- SiO2/4H-SiC(11-20) stack, added Si atom (bonded to 4 Si at 2.15 to 2.17 Å; 3.7 Å into the 4H-SiC from the interface) at Si on C's site (charge 0; 3.7 Å into the 4H-SiC from the interface) in a stack: HSE06 (remark: one small model of the interface) intrinsic-atomic-orbital (IAO) charge of Si (ground state) -0.27 e